First-principles data

wurtzite BAs [P63mc], -4.5% uniaxial strain along [0001] / GFN1-xTB (tight binding) / E_strain 36.36 meV/atom / uniaxial stress σ (positive in tension) -20.55 GPa
Ga2Se2Te [I41md], -1.5% biaxial strain in the (110) plane / PET-MAD-S 1.6 (machine-learned potential) / E_strain 1.993 meV/atom / mean in-plane stress σ∥ (positive = tensile) -0.751 GPa
CsKAgSb [P2₁/m], -2.4% biaxial strain in the (001) plane / r²SCAN+D3(BJ)+SOC / E_strain 2.624 meV/atom / mean in-plane stress σ∥ (positive = tensile) -0.468 GPa
CdSn2Se2Te [P3m1], +3% biaxial strain in the (0001) plane / PET-MAD-S 1.6 (machine-learned potential) / E_strain 11.05 meV/atom / mean in-plane stress σ∥ (positive = tensile) 2.107 GPa
BaHfBi2 [R-3m], +2% biaxial strain in the (0001) plane / PET-OMat-S (machine-learned potential) / E_strain 4.853 meV/atom / mean in-plane stress σ∥ (positive = tensile) 1.064 GPa
Y₆Zn₃AlGa₂ [Immm], +2.4% uniaxial strain along [001] / PET-OMat-S (machine-learned potential) / E_strain 3.757 meV/atom / uniaxial stress σ (positive in tension) 2.167 GPa
WSi₃C₄ [Amm2], -4.5% biaxial strain in the (001) plane / MACE-MPA-0 (machine-learned potential) / E_strain 43.17 meV/atom / mean in-plane stress σ∥ (positive = tensile) -14.28 GPa
hcp iridium [P6₃/mmc], +2.4% biaxial strain in the (11-20) plane / PET-OMat-S (machine-learned potential) / E_strain 29.71 meV/atom / mean in-plane stress σ∥ (positive = tensile) 13.33 GPa
In₂GaN₃ [P3̄m1], -1.5% uniaxial strain along [0001] / GFN1-xTB (tight binding) / E_strain 1.205 meV/atom / uniaxial stress σ (positive in tension) -2.021 GPa
BaAu₂P₄ [Fddd], +1% biaxial strain in the (010) plane / r2SCAN meta-GGA / E_strain 0.757 meV/atom / mean in-plane stress σ∥ (positive = tensile) 0.525 GPa
Ge₅Si [P3m1], -0.8% uniaxial strain along [0001] / Tersoff (force field) / E_strain 0.708 meV/atom / uniaxial stress σ (positive in tension) -1.279 GPa
KCuO [I4/mmm], -1.5% biaxial strain in the (001) plane / SevenNet-l3i5 (machine-learned potential) / E_strain 2.240 meV/atom / mean in-plane stress σ∥ (positive = tensile) -1.215 GPa
Ga4As2BiP [I-4], +1.6% biaxial strain in the (110) plane / GFN1-xTB (tight binding) / E_strain 4.021 meV/atom / mean in-plane stress σ∥ (positive = tensile) 1.496 GPa
Sn3Ge5 [P-4m2], +1.5% biaxial strain in the (110) plane, other dimensions held / PET-MAD-S 1.6 (machine-learned potential) / E_strain 4.307 meV/atom / mean in-plane stress σ∥ (positive = tensile) 1.633 GPa
Ag2HgBr2I2 [P1], +1.5% biaxial strain in the (010) plane / GFN1-xTB (tight binding) / E_strain 0.868 meV/atom / mean in-plane stress σ∥ (positive = tensile) 0.260 GPa
zinc-blende BeSe [F-43m], +1.5% shear strain between [001] and [110] / DFT (PBEsol) / E_strain 0.798 meV/atom / shearing stress 0.996 GPa
In₆P₃AsSb₂ [P3m1], -1.5% uniaxial strain along [1-100], other dimensions held / SG4 / E_strain 1.726 meV/atom / uniaxial stress σ (positive in tension) -1.346 GPa
B19 TiPt, +4.5% uniaxial strain along [001] / MEAM (force field) / E_strain 21.39 meV/atom / uniaxial stress σ (positive in tension) 9.774 GPa
RbKBr₂F₂ [Cmcm], +3% biaxial strain in the (100) plane / r2SCAN meta-GGA / E_strain 6.974 meV/atom / mean in-plane stress σ∥ (positive = tensile) 1.337 GPa
BaY₂O₄ (barium yttrium oxide) [Fd3̄m], +0.75% biaxial strain in the (110) plane / r2SCAN meta-GGA / E_strain 0.911 meV/atom / mean in-plane stress σ∥ (positive = tensile) 1.258 GPa
WSSe [P3̄m1], -1.6% biaxial strain in the (0001) plane / GFN1-xTB (tight binding) / E_strain 6.528 meV/atom / mean in-plane stress σ∥ (positive = tensile) -3.741 GPa
Ca₂BiSb₂ [Immm], -1.2% biaxial strain in the (100) plane / PET-MAD-S 1.6 (machine-learned potential) / E_strain 1.964 meV/atom / mean in-plane stress σ∥ (positive = tensile) -0.879 GPa
Cs₃H₂F [Immm], +0.75% biaxial strain in the (001) plane / DFT (PBEsol) / E_strain 0.271 meV/atom / mean in-plane stress σ∥ (positive = tensile) 0.199 GPa
LN-type zinc metatitanate, -3% uniaxial strain along [0001] / DFT (PBEsol) / E_strain 5.793 meV/atom / uniaxial stress σ (positive in tension) -6.057 GPa